At the PBEsol level, a two-dimensional (2D) nanosheet of cadmium iodide (biaxially strained in plane by +1%) shows an electron affinity (EA) of 3.86 eV.
According to LDA, a two-dimensional (2D) nanosheet of zirconium disulfide (biaxially strained in plane by -0.75%) has an electron affinity (EA) of 5.57 eV.
According to HSE06@PBE, a two-dimensional (2D) nanosheet of aluminum arsenide has an electron affinity (EA) of 3.58 eV.
According to HSE06, a two-dimensional (2D) nanosheet of Mo3S5Se (remark: doubtful) has an electron affinity (EA) of 3.75 eV.
According to LAK, a sheet of SnBiSbTe4 (+3% uniaxial strain in its plane, at right angles to a shortest lattice vector, other dimensions held) (remark: doubtful) has an electron affinity (EA) of 4.34 eV.
At the HSE06 level, a two-dimensional (2D) nanosheet of ordered Sn0.5Ge0.5Se (remark: doubtful) shows an electron affinity (EA) of 3.56 eV.
According to PBE0@PBE, a two-dimensional (2D) nanosheet of In6Se5S (biaxially strained in plane by -1%) (remark: doubtful) has an electron affinity (EA) of 3.73 eV.
At the HSE06@PBE level, a two-dimensional (2D) nanosheet of Sn2SO (biaxially strained in plane by -2%) (remark: doubtful) shows an electron affinity (EA) of 3.42 eV.
At the PBE level, a two-dimensional (2D) nanosheet of BiGe2SbS5 (biaxially strained in plane by +2.25%) (remark: doubtful) shows an electron affinity (EA) of 5.29 eV.
According to PBEsol, a sheet of PtTe2 (+2% biaxial strain in its plane) has an electron affinity (EA) of 4.13 eV.
At the HSE06 level, a two-dimensional (2D) nanosheet of germanium diselenide (biaxially strained in plane by +3.2%) shows an electron affinity (EA) of 5.73 eV.
At the r2SCAN level, a two-dimensional (2D) nanosheet of WSSe (biaxially strained in plane by -0.8%) (remark: doubtful) shows an electron affinity (EA) of 4.08 eV.